We ran rev-vdW-DF2 on a bilayer of GaSe-type Ga2SeTe (Te-Ga-Ga-Se from the bottom) on ZrSe2 midway between AbC AccA and AbC BaaB stacking (sites labeled bottom to top, uppercase for anions and lowercase for cations, strained to the same lattice parameter) (remark: not checked against measurements; rough, as the gap is nearly or fully closed) and found that its electrostatic potential step (vacuum above minus below) is 3.6 mV.
We ran PBEsol on r2SCAN geometries on vacancy-assisted Co migration in trimolybdenum silicide (Mo3Si) (space group Pm-3n) (on the Mo sublattice, in a pair with one Mo vacancy) (remark: not checked against measurements) and found that its solute-vacancy binding energy (positive if they attract) is 0.25 eV.
When the reaction O-SiHMe(OEt)* + O3 → O-SiMe(OEt)(OOOH)* (oxidant's insertion; following O-H* + SiHMe(OEt)2 → O-SiHMe(OEt)* + EtOH; the grafted Si is bonded to one O of the surface) on α-cristobalite SiO2(101) with 4.9 single Si-OH groups per nm² (1.63 nm² surface cell) is calculated with transition-state theory on HSE06-D3(BJ)//r2SCAN+rVV10 (remark: not checked against measurements; one determinant describes ozone poorly), the log10 of the rate of crossing the barrier in s⁻¹ (from the gas at 1 Torr, per free site, 100 °C) is -0.6, the log10 of the rate of crossing the barrier in s⁻¹ (from the gas at 1 Torr, per free site, 200 °C) is -0.1, the log10 of the rate of crossing the barrier in s⁻¹ (from the gas at 1 Torr, per free site, 300 °C) is 0.3, the log10 of the rate of crossing the barrier in s⁻¹ (from the gas at 1 Torr, per free site, 400 °C) is 0.6, the log10 of the rate constant of crossing the barrier in s⁻¹ (from the adsorbed state, 100 °C) is 7.6 and the log10 of the rate constant of crossing the barrier in s⁻¹ (from the adsorbed state, 200 °C) is 8.5.
When an O atom (bonded to 3 Al at 1.78 to 1.88 Å; 2.5 Å from the defect's centre; 3.1 Å into the amorphous Al2O3 from the interface) at an O vacancy (charge 0; 3.7 Å into the amorphous Al2O3 from the interface) in a stack of amorphous Al2O3 on amorphous SiO2 is calculated with r2SCAN ΔSCF on HSE06 geometries (remark: atoms' shifts narrowly missed their lab check; one small model of the interface), the core-level O 1s binding-energy shift (relative to the mean line inside the amorphous Al2O3 without the defect) is -0.44 eV.
We ran collision theory for hard spheres 5 Å across on the bimolecular oxidative-addition reaction between Ru(C6H6)(g) and GeH4(g) producing RuH(C6H6)(GeH3)(g) (remark: not checked against measurements; no saddle was found, and the real rate may be far lower; one step's saddle wasn't found in DFT; needs a change of spin, so may be far slower; may be far slower at low pressure) and found that its log10 of an upper bound on the rate constant in cm³ molecule⁻¹ s⁻¹ (100 °C, triplet path, high-pressure limit) is -9.5, its log10 of an upper bound on the rate constant in cm³ molecule⁻¹ s⁻¹ (200 °C, triplet path, high-pressure limit) is -9.5, its log10 of an upper bound on the rate constant in cm³ molecule⁻¹ s⁻¹ (300 °C, triplet path, high-pressure limit) is -9.4 and its log10 of an upper bound on the rate constant in cm³ molecule⁻¹ s⁻¹ (400 °C, triplet path, high-pressure limit) is -9.4.
We ran PBEsol ΔSCF on r2SCAN+rVV10 geometries on a C atom (in a molecule with no bond to the surface; bonded to H, 2 C and Ru; one of 8 alike) of intact adsorbed Ru(EtCp)2 on hydroxylated monoclinic HfO2(-111), with 2.3 terminal OH and 2.3 bridging OH per nm² (coverage 0.76 per nm²) (remark: its lab check passed, but had no case like this) and found that its core-level C 1s binding energy (from the vacuum level of the adsorbate-free surface, calibrated to one measured line) is 289.62 eV.
When substitutional Co (Co_C) in cubic diamond (carbon) (charge -2, spin 3/2, about Td symmetry, nucleus: Co with 4 C at 1.78 Å, part of the defect and with the most spin) is calculated with HSE06 (remark: transition-metal guests' couplings missed their lab check; the orbital term is left out, and may be large), the isotropic ⁵⁹Co hyperfine coupling a is -56.4 MHz and the axial ⁵⁹Co hyperfine coupling b (A∥ = a + 2b) is 0.00 MHz.
We ran r2SCAN on Cd on Si's site in NbSi2 (space group P6222) (remark: not checked against measurements) and found that its solution energy (against bulk Cd and bulk Si) is 2.18 eV.
We ran TASK on the nitrogen vacancy with added hydrogen near the interface of pseudomorphic Al0.25Ga0.75N on GaN(0001) (1.0 Å into the Al0.25Ga0.75N from interface 1, the Ga face, (0001), of GaN against Al0.25Ga0.75N) (remark: one site in one model; a metastable level in HSE06; the same calculation in HSE06 missed its lab check) and found that its transition level above valence band of GaN (+1/0) is 1.68 eV.
When an extra Bi atom in amorphous Ru37Ta37N26 (relaxed from the largest voids, mean over sites) is calculated with r2SCAN (remark: a learned potential made the glass), the Bader charge of Bi (at the easiest hop's saddle) is -0.34 e, the Bader volume of Bi (at the easiest hop's saddle) is 24.4 Å³, the magnetic moment of Bi (at the easiest hop's saddle) is 0 μB and the distance from Bi to its nearest atom (at the easiest hop's saddle) is 2.61 Å.
We ran PBEsol on perovskite-type BaZrO3 incorporating 2 H in the interstices and 1 vacancy on the Ba sublattice per 8 formula units (lowest-energy arrangement found, fully relaxed cell, space group Pmm2, pseudocubic a ≤ b ≤ c) (remark: the same calculation in PBEsol on the r2SCAN+rVV10 structure missed its lab check) and found that its optical permittivity along a is 4.80, its optical permittivity along b is 4.82 and its optical permittivity along c is 4.59.
When the near-interfacial C_Si defect with H incorporated in Si4O5N2-on-Si(001) (located in Si, interface 1 at a distance of 3.5 Å) is calculated with HSE06 (remark: one site in one model; this method missed its lab check), the isotropic Si-29 hyperfine coupling of the atom with the most spin (charge state 0) is -221.1 MHz.